Simulation summary

compound & space group & case & functional & remark & result \\
\hline
AlIn$_2$N$_2$P & P3m1 & - & r2SCAN-L & - & volume 16.7 Å³ per atom \\
Li$_3$AcSb$_2$ & P-3m1 & with the lattice vectors of Li$_3$AcBi$_2$ & DFT (PBEsol) & - & Voigt–Reuss–Hill shear modulus 26.55 GPa; Young's modulus E in the Hill approximation 63.17 GPa; C$_{11}$ 75.58 GPa; C$_{12}$ 10.74 GPa; C$_{13}$ 14.05 GPa \\
Ag$_3$P$_{11}$ & Cm & ε$_{biax}$ = -2% in the (100) plane & HSE06 hybrid DFT & - & calculated E$_g$ 1.38 eV \\
MgCd$_3$S$_3$Se & Pmmm & - & WC & - & calculated E$_g$ 0.00 eV \\
MoW$_3$S$_3$Se$_5$ & P3m1 & - & r2SCAN+D3(BJ) & - & ΔH$_f$ -0.76 eV atom⁻¹ \\
Cs2PdMgBr6 & I4/mmm & - & PBEsol+DMFT & - & largest long-lived d-shell local moment in the paramagnetic state 0.000 μB; instantaneous d-shell moment (maximum over sites) 0.809 μB \\
Sc$_2$TaNbN$_4$O$_2$ & Pm & - & LAK & doubtful & electron effective mass 1.45 m₀ \\
Zr3VC3N & R3m & - & PET-MAD-S 1.6 (machine-learned potential) & - & volume 11.8 Å³ per atom \\